DFT results

4H-SiC(0001), with one H on each top Si atom, reaction Si-H* + Mo(PhEt)2 → Si-Mo(PhEt)(PhEt·H)* (Mo(PhEt)2 = bis(ethylbenzene)molybdenum), 0.98 nm² cell; optB88-vdW//r²SCAN+rVV10 (remark: r2SCAN+rVV10 missed its lab check on barriers; a higher saddle may lie on the way; a lower path may exist; crowded by its periodic images; on the hexagonally stacked one of this polytype's two terraces; other bonds change too); activation barrier from the adsorbed state 3.08 eV
W (110), bare, reaction SiH2(NEt2)2 → SiH(NEt2)2* + H* (SiH2(NEt2)2 = bis(diethylamino)silane) at a full inhibitor layer of aniline (bound by aniline → C6H6N* + ½ H2; 2.7 per nm²), 1.48 nm² cell, gas at 10 Pa; transition-state theory on r²SCAN+rVV10 (remark: not checked against measurements; assumes that the H is carried off; from a constrained structure, not a true saddle; the top may be a constrained point on the way into the layer; with estimated vibrations); log10 of the net turnover frequency in s⁻¹ at 150 °C, neglecting competing reactions 0.4; log10 of the net turnover frequency in s⁻¹ at 250 °C, neglecting competing reactions -0.2; log10 of the net turnover frequency in s⁻¹ at 350 °C, neglecting competing reactions -0.5
rutile SnO2(110) with 4.7 nm⁻² terminal OH and 4.7 nm⁻² bridging OH, tricarbonyl(trimethylenemethane)ruthenium adsorbed, 1.29 nm² cell; transition-state theory on ωB97M-V//r²SCAN+rVV10 (remark: not checked against measurements; sensitive to the slab's thickness); Arrhenius activation energy of molecular desorption at 250 °C 0.46 eV; log10(k_des/s⁻¹) for molecular desorption at 150 °C 11.4; log10(k_des/s⁻¹) for molecular desorption at 250 °C 12.5
hydroxylated (-111) surface of monoclinic HfO2 with terminal and bridging OH coverages of 2.3 and 2.3 nm⁻², respectively, reaction O-[C3H9Si]* + Ru(EtCp)2 → O-Ru(EtCp)* + [C3H9Si]EtCp (Ru(EtCp)2 = bis(ethylcyclopentadienyl)ruthenium) at a full inhibitor layer of (dimethylamino)trimethylsilane (bound by SiMe3(NMe2) + H* → SiC3H9* + C2H7N; 3.1 per nm²), 1.31 nm² cell; HSE06-D3(BJ)//r²SCAN+rVV10 (remark: not checked against measurements; from a constrained structure, not a true saddle); transition-state energy relative to the separated reactants 5.51 eV
Si(100)-(2×1):NH2,H (one pair per dimer, NH2 confined to one side of the dimer row), reaction N-H* + Hf(MeCp)2Me(OMe) → N-Hf(MeCp)2Me* + MeOH (Hf(MeCp)2Me(OMe) = methoxo(methyl)bis(methylcyclopentadienyl)hafnium), 1.18 nm² cell; ωB97M-V//r²SCAN+rVV10 (remark: r2SCAN+rVV10 missed its lab check on barriers; a lower path may exist; crowded by its periodic images); activation barrier from the adsorbed state 1.14 eV
Si0.5Ge0.5(100)(2×1) at 1 ML H coverage (one H on each dimer atom), reaction Ge-H* + SiH3Cl → Ge-Cl* + SiH4, 1.22 nm² cell; HSE06-D3(BJ)//r²SCAN+rVV10 (remark: not checked against measurements; one random arrangement of the alloy); E(adsorbed products) − E(separated reactants) -0.21 eV; reaction energy between isolated reactants and isolated products 0.05 eV; by-product desorption energy 0.25 eV
bare TiN(100) surface, reaction MoO2Cl2 → MoO2Cl* + Cl* at a full inhibitor layer of 1,3-diisopropylimidazol-2-ylidene (bound by IiPr → C9H15N2* + ½ H2; 1.7 per nm²), less one molecule per cell,, 1.78 nm² cell, gas at 10 Pa; transition-state theory on optB88-vdW//r²SCAN+rVV10 (remark: not checked against measurements; its electronic state is in doubt; the product can fall back, so it assumes a further step that takes 1 s; with estimated vibrations); log10 of the net turnover frequency in s⁻¹ at 250 °C, neglecting competing reactions -4.9; log10 of the net turnover frequency in s⁻¹ at 400 °C, neglecting competing reactions -3.6; log10 of the net turnover frequency in s⁻¹ at 550 °C, neglecting competing reactions -2.7
Mo native oxide, modeled as a-MoO3 with 4.1 OH/nm², H2 adsorbed on a full inhibitor layer of acetic acid (bound by AcOH + OH* → C2H3O2* + H2O; 4.1 per nm²), 1.46 nm² cell; ωB97M-V//r²SCAN+rVV10 (remark: r2SCAN+rVV10 missed its lab check on layers' densities and losses; one patch of a glass that a learned potential made; the reference surface relaxed to a lower form); molecular E_ads, negative for exothermic adsorption -0.07 eV
Mo(110) with a (2×1) overlayer of 0.5 ML O in threefold hollow sites, reaction MoO2Cl2 → MoOCl2* + O* at a full inhibitor layer of butanethiol (bound by BuSH → C4H9S* + ½ H2; 5.0 per nm²), less one molecule per cell,, 1.82 nm² cell, gas at 10 Pa; transition-state theory on rev-vdW-DF2//r²SCAN+rVV10 (remark: not checked against measurements; from a constrained structure, not a true saddle; the inhibitors move aside, over an unknown barrier; the product can fall back, so it assumes a further step that takes 1 s; the reference layer relaxed to a lower form; the top may be a constrained point on the way into the layer; with estimated vibrations); log10 of the net turnover frequency in s⁻¹ at 250 °C, neglecting competing reactions -3.7; log10 of the net turnover frequency in s⁻¹ at 400 °C, neglecting competing reactions -5.4; log10 of the net turnover frequency in s⁻¹ at 550 °C, neglecting competing reactions -6.9
Cu (111), bare, H2O adsorbed on a full inhibitor layer of isopropanol (bound by iPrOH → C3H7O* + ½ H2; 3.4 per nm²), 1.48 nm² cell; rev-vdW-DF2//r²SCAN+rVV10 (remark: r2SCAN+rVV10 missed its lab check on layers' densities and losses); molecular E_ads, negative for exothermic adsorption -0.28 eV
amorphous SiO2 surface with an OH density of 4.1 nm⁻², (1-ethyl-1,4-cyclohexadiene)(ethylbenzene)ruthenium adsorbed on a full inhibitor layer of trimethoxy(propyl)silane (bound by Si(nPr)(OMe)3 + H* → SiC5H13O2* + CH4O; 2.8 per nm²), 1.45 nm² cell; transition-state theory on rev-vdW-DF2//r²SCAN+rVV10 (remark: not checked against measurements; one patch of a glass that a learned potential made; the slab has a lower form; with estimated vibrations); log10(k_des/s⁻¹) for molecular desorption at 150 °C 12.8
wurtzite-structure (B4) CoO(0001) with 5.7 bridging OH per nm², standing in for the native oxide of cobalt, reaction [C2H5O]* + Hf(NMe2)4 → NMe2* + [C2H5O]Hf(NMe2)3 (Hf(NMe2)4 = tetrakis(dimethylamido)hafnium) at a full inhibitor layer of ethanol (bound by EtOH + OH* → C2H5O* + H2O; 5.7 per nm²), 1.40 nm² cell, gas at 10 Pa; transition-state theory on optB88-vdW//r²SCAN+rVV10 (remark: not checked against measurements; an unconfirmed saddle; other bonds change too; this method nearly closes the oxide's gap; with estimated vibrations); log10 of the net turnover frequency in s⁻¹ at 150 °C, neglecting competing reactions -21.2; log10 of the net turnover frequency in s⁻¹ at 250 °C, neglecting competing reactions -18.2; log10 of the net turnover frequency in s⁻¹ at 350 °C, neglecting competing reactions -16.1
amorphous Al2O3 (7.2 OH per nm²) after chemisorption of cyclopentadienylcobalt dicarbonyl as O-Co(CO)2* at O-H* sites with release of CpH, reaction Co(CO)2* + H2 → Co(CO)(H2)* + CO (with the co-reactant's H-H bond parted), 1.11 nm² cell; rev-vdW-DF2//r²SCAN+rVV10 (remark: not checked against measurements; one patch of a glass that a learned potential made; the slab has a lower form); reaction energy between isolated reactants and isolated products 1.50 eV
amorphous Si3N4 with 4.3 NH2 and 4.3 NH per 100 Å² of surface, reaction N-H* + MoO2Cl2 → N-MoO2Cl* + HCl at a full inhibitor layer of octylphosphonic acid (bound by OctPO3H2 + NH2* → PC8H18O3* + NH3; 4.3 per nm²), 1.16 nm² cell, gas at 10 Pa; transition-state theory on r²SCAN+rVV10 (remark: not checked against measurements; from a constrained structure, not a true saddle; its edge-sharing tetrahedra may be unusually reactive; one patch of a glass that a learned potential made; other bonds change too; the slab has a lower form; the true top may be higher; with estimated vibrations); log10 of the net turnover frequency in s⁻¹ at 250 °C, neglecting competing reactions -12.7; log10 of the net turnover frequency in s⁻¹ at 400 °C, neglecting competing reactions -9.9; log10 of the net turnover frequency in s⁻¹ at 550 °C, neglecting competing reactions -8.1
amorphous TiO2 with 4.1 OH per nm², carrying the product of O-H* + Ru(chd)(CO)3 → O-Ru(CO)3(chd·H)*, reaction Ru(CO)3(chd·H)* + H2 → Ru(CO)2(chd·H)(H2)* + CO, 1.46 nm² cell; HSE06-D3(BJ)//r²SCAN+rVV10 (remark: not checked against measurements; a lower path may exist; one patch of a glass that a learned potential made; the ligand could probably leave far faster unaided); activation barrier from the adsorbed state 1.30 eV; transition-state energy relative to the separated reactants 1.15 eV
La2O3(0001) (hexagonal, hydroxylated, 10.0 OH/nm²), reaction Ru(tmm)(CO)3 → Ru(tmm)(CO)2* + CO (Ru(tmm)(CO)3 = tricarbonyl(trimethylenemethane)ruthenium) at a full inhibitor layer of butanethiol (bound by BuSH + OH* → C4H9S* + H2O; 5.8 per nm²), less one molecule per cell,, 1.20 nm² cell, gas at 10 Pa; transition-state theory on rev-vdW-DF2//r²SCAN+rVV10 (remark: not checked against measurements; from a constrained structure, not a true saddle; the slab has a lower form; the surface has many forms, and lower ones may exist; with estimated vibrations); log10 of the forward rate constant from the adsorbed state (s⁻¹) at 250 °C -26.5
clean c-TaN(100), distorted, reaction [C2H3O2]* + MoO2Cl2 → Cl* + [C2H3O2]MoO2Cl* at a full inhibitor layer of acetic acid (bound by AcOH → C2H3O2* + ½ H2; 5.2 per nm²), 1.54 nm² cell, gas at 10 Pa; transition-state theory on rev-vdW-DF2//r²SCAN+rVV10 (remark: not checked against measurements; an unconfirmed saddle; in the adsorbed product the ligand only bridges to the surface; its electronic state is in doubt; the adsorbed precursor is ionized, so this holds only at about one per cell; the ideal slab's distortion is peculiar to this cell; the product can fall back, so it assumes a further step that takes 1 s; with estimated vibrations); log10 of the net turnover frequency in s⁻¹ at 250 °C, neglecting competing reactions -12.1; log10 of the net turnover frequency in s⁻¹ at 400 °C, neglecting competing reactions -12.8; log10 of the net turnover frequency in s⁻¹ at 550 °C, neglecting competing reactions -13.1
bare Ru(0001), reaction HfCpCl3 → Hf(C5H5)Cl2* + Cl* (HfCpCl3 = trichloro(cyclopentadienyl)hafnium) at a full inhibitor layer of bis(dimethylamino)dimethylsilane (bound by SiMe2(NMe2)2 → SiC6H17N2* + ½ H2; 1.9 per nm²), 1.57 nm² cell, gas at 10 Pa; transition-state theory on r²SCAN+rVV10 (remark: not checked against measurements; from a constrained structure, not a true saddle; the inhibitors move aside, over an unknown barrier; the top may be a constrained point on the way into the layer; with estimated vibrations); log10 of the forward rate constant from the adsorbed state (s⁻¹) at 250 °C 1.8
Pt (111), bare, reaction Ru(EtCp)(NC4H4) → Ru(EtCp)* + NC4H4* (Ru(EtCp)(NC4H4) = (ethylcyclopentadienyl)(pyrrolyl)ruthenium), 1.07 nm² cell; RPBE//r²SCAN+rVV10 (remark: r2SCAN+rVV10 missed its lab check on barriers; a lower, reacted state exists; its electronic state is in doubt); activation barrier from the adsorbed state 1.13 eV
clean C54-TiSi2(001) surface, reaction [C2H5O]* + MoO2Cl2 → Cl* + [C2H5O]MoO2Cl at a full inhibitor layer of ethanol (bound by EtOH → C2H5O* + H*; 5.1 per nm²), 1.57 nm² cell, gas at 10 Pa; transition-state theory on optB88-vdW//r²SCAN+rVV10 (remark: not checked against measurements; from a constrained structure, not a true saddle; other bonds change too; the slab has a lower form; the top may be a constrained point on the way into the layer; with estimated vibrations); log10 of the net turnover frequency in s⁻¹ at 250 °C, neglecting competing reactions -2.0; log10 of the net turnover frequency in s⁻¹ at 400 °C, neglecting competing reactions -2.1; log10 of the net turnover frequency in s⁻¹ at 550 °C, neglecting competing reactions -2.1
hydroxylated monoclinic ZrO2(-111), with 4.5 bridging OH per nm², carrying the product of O-H* + Ru(EtCp)(dmpd) → O-Ru(EtCp)* + Hdmpd, reaction Ru(EtCp)* + H2 → RuH(EtCp)* + H* (with that H on an atom that held the fragment), 1.33 nm² cell; r²SCAN+rVV10 (remark: the reference surface relaxed to a lower form; the surface rearranged as it relaxed); H-O distance of the bond formed in the reaction, in the product geometry 0.96 Å; Ru-H distance of the bond formed in the reaction, in the product geometry 1.71 Å
amorphous WO3 with 4.1 OH per nm² (a model of tungsten's native oxide), reaction Mo(cht)(CO)3 → Mo(cht)(CO)2* + CO (Mo(cht)(CO)3 = tricarbonyl(cycloheptatriene)molybdenum), 1.46 nm² cell; rev-vdW-DF2//r²SCAN+rVV10 (remark: not checked against measurements; one patch of a glass that a learned potential made); reaction energy between isolated reactants and isolated products 0.74 eV; E(separated products) − E(separated reactants), with the surface annealed 0.59 eV
bare Ru(0001) versus hydroxylated monoclinic HfO2(-111), with 2.3 terminal OH and 2.3 bridging OH per nm², initial uptake of bis(ethylcyclopentadienyl)ruthenium with no inhibitor, precursor at 10 Pa; transition-state theory on r²SCAN+rVV10 (no better than guessing on published processes) (remark: this method missed its lab check on sticking probabilities; first steps on ideal surfaces, not a film's selectivity; this approach missed its lab check on selectivity; uptake on Ru(0001) may be too high; uptake on crystalline HfO2 may be too high); log10 of the uptake rate on Ru(0001) over that on crystalline HfO2 (150 °C) 18.3; log10 of the uptake rate on Ru(0001) over that on crystalline HfO2 (250 °C) 14.6; log10 of the uptake rate on Ru(0001) over that on crystalline HfO2 (350 °C) 12.5
Ru(0001) surface covered by disordered RuO2 with 3.8 OH/nm² (Ru native-oxide model), tricarbonyl(trimethylenemethane)ruthenium adsorbed on a full inhibitor layer of 3-hexyne (bound by hexyne → C6H10*; 0.6 per nm²), 1.57 nm² cell; r²SCAN+rVV10 (remark: not checked against measurements; one patch of a glass that a learned potential made); molecular E_ads, negative for exothermic adsorption -1.01 eV